the first intermediate along the pathway for aqueous Ga–As cleavage by H3PO4 in GaAs modeled as the GaCl2(H2O)-AsH2 cluster (3 further explicit waters, etchant at 1 mol/L, a path on which the metal first binds the new group; at this point: with the bond whole and a new group other than water on the metal) was studied in B3LYP-D4/C-PCM, where its Ga-As distance (bond to the leaving group) equals 2.423 Å.
Within B3LYP-D4/C-PCM, the second transition state (TS2) in the mechanism by which H3PO4 cleaves the Ga–As bond of Ga(OH)2(H2O)-AsH2 (a cluster representing GaAs) in water (2 further explicit waters, etchant at 1 mol/L, a path on which the metal first binds the new group; at this point: 2 H transfers) is found to have a Ga-As distance (bond to the leaving group) of 2.420 Å and a magnitude of the imaginary frequency of 1025 cm-1.
Within B3LYP-D4/C-PCM, the second transition state (TS2) in the mechanism by which H2SO4 cleaves the Ga–As bond of Ga(OH)2(H2O)-AsH2 (a cluster representing GaAs) in water (3 further explicit waters, etchant at 1 mol/L, its parts already together, a path on which the metal first binds the new group; at this point: Ga-O forms) is found to have a Ga-As distance (bond to the leaving group) of 2.500 Å, a magnitude of the imaginary frequency of 60 cm-1, a Ga-O distance (forming bond) of 2.771 Å and an angle between the forming bond and the bond to the leaving group of 68 degrees.
the 2nd intermediate of Ga-As scission in GaAs wet etching (etchant HF, water solvent, cluster model Ga(OH)2(H2O)-AsH2) (3 further explicit waters, etchant at 1 mol/L, a path on which the metal first binds the new group; at this point: with the bond whole and a new group other than water on the metal) was studied in B3LYP-D4/C-PCM, where its Ga-As distance (bond to the leaving group) equals 2.724 Å, its Ga-F distance (new bond) equals 1.838 Å and its angle between the new bond and the bond to the leaving group equals 89 degrees.
Within B3LYP-D4/C-PCM, the second transition state (TS2) on the pathway in which OH⁻ attacks Ga(OH)2(H2O)-AsH2 (a cluster representing GaAs) in water and breaks its Ga–As bond (4 further explicit waters, etchant at 1 mol/L, hydrolysis; at this point: H transfer) is found to have a Ga-As distance (bond to the leaving group) of 4.052 Å and a magnitude of the imaginary frequency of 1168 cm-1.
Within B3LYP-D4/C-PCM, the first saddle point on the reaction path for Ga–As bond rupture by HCl in water-solvated Ga(OH)2(H2O)-AsH2 (cluster model for GaAs) (3 further explicit waters, etchant at 1 mol/L, its parts already together, direct path with no adduct; at this point: H transfer) is found to have a Ga-As distance (bond to the leaving group) of 2.432 Å and a magnitude of the imaginary frequency of 378 cm-1.
Within ωB97X-D3(BJ), gaseous Ga(AsH3)⁺ (singlet, cation of: (arsine)gallium) is found to have a Ga-As distance of 2.845 Å.
the first intermediate along the pathway for aqueous Ga–As cleavage by H2SO4 in GaAs modeled as the Ga(OH)2(H2O)-AsH2 cluster (3 further explicit waters, etchant at 1 mol/L, its parts already together, a path on which the metal first binds the new group; at this point: with the bond whole and no new group other than water on the metal) was studied in B3LYP-D4/C-PCM, where its Ga-As distance (bond to the leaving group) equals 2.593 Å.
the 2nd intermediate of Ga-As scission in GaAs wet etching (etchant H3PO4, water solvent, cluster model Ga(OH)2(H2O)-AsH2) (no further explicit waters, etchant at 1 mol/L, a path on which the metal first binds the new group; at this point: with the bond whole and a new group other than water on the metal) was studied in B3LYP-D4/C-PCM, where its Ga-As distance (bond to the leaving group) equals 2.452 Å.
the first transition state in the aqueous cleavage of the Ga-As bond of Ga(OH)2(H2O)-AsH2 (a cluster model of GaAs) by acid hydrolysis with H3O⁺ (6 further explicit waters, etchant at 1 mol/L, hydrolysis; at this point: 3 H transfers) was studied in B3LYP-D4/C-PCM, where its Ga-As distance (bond to the leaving group) equals 2.426 Å and its magnitude of the imaginary frequency equals 1072 cm-1.
TS1 for Ga–As bond cleavage in GaCl2(H2O)-AsH2 (GaAs cluster model) by aqueous OH⁻ (3 further explicit waters, etchant at 1 mol/L, hydrolysis; at this point: Ga-As breaks) was studied in B3LYP-D4/C-PCM, where its Ga-As distance (bond to the leaving group) equals 3.594 Å and its magnitude of the imaginary frequency equals 78 cm-1.
Within B3LYP-D4/C-PCM, the third transition state in the aqueous cleavage of the Ga-As bond of Ga(OH)2(H2O)-AsH2 (a cluster model of GaAs) by H3PO4 (2 further explicit waters, etchant at 1 mol/L, a path on which the metal first binds the new group; at this point: Ga-As breaks) is found to have a Ga-As distance (bond to the leaving group) of 3.166 Å and a magnitude of the imaginary frequency of 56 cm-1.
the fifth intermediate in the aqueous oxidation of the Ga-As bond of GaCl2(H2O)-AsH2 (a cluster model of GaAs) by Br2 (3 further explicit waters, etchant at 1 mol/L, multistep oxidation; at this point: with the bond whole and a new group other than water on the metal after the oxidant has split) was studied in B3LYP-D4/C-PCM, where its Ga-As distance (bond to the leaving group) equals 2.505 Å, its Ga-Br distance (new bond) equals 2.354 Å and its angle between the new bond and the bond to the leaving group equals 111 degrees.
Within B3LYP-D4/C-PCM, the third transition state in the aqueous oxidation of the Ga-As bond of Ga(OH)2(H2O)-AsH2 (a cluster model of GaAs) by HO2⁻ (3 further explicit waters, etchant at 1 mol/L, multistep oxidation; at this point: Ga-As breaks and 2 H transfers) is found to have a Ga-As distance (bond to the leaving group) of 2.593 Å and a magnitude of the imaginary frequency of 201 cm-1.
Within B3LYP-D4/C-PCM, the first transition state in the aqueous cleavage of the Ga-As bond of GaCl2(H2O)-AsH2 (a cluster model of GaAs) by acid hydrolysis with H3O⁺ (3 further explicit waters, etchant at 1 mol/L, hydrolysis; at this point: H transfer) is found to have a Ga-As distance (bond to the leaving group) of 2.431 Å and a magnitude of the imaginary frequency of 958 cm-1.
the second transition state (TS2) in the mechanism by which HCl cleaves the Ga–As bond of Ga(OH)2(H2O)-AsH2 (a cluster representing GaAs) in water (3 further explicit waters, etchant at 1 mol/L, its parts already together, direct path with no adduct; at this point: Ga-Cl forms and Ga-As breaks) was studied in B3LYP-D4/C-PCM, where its Ga-As distance (bond to the leaving group) equals 2.530 Å, its magnitude of the imaginary frequency equals 86 cm-1, its Ga-Cl distance (forming bond) equals 2.917 Å and its angle between the forming bond and the bond to the leaving group equals 176 degrees.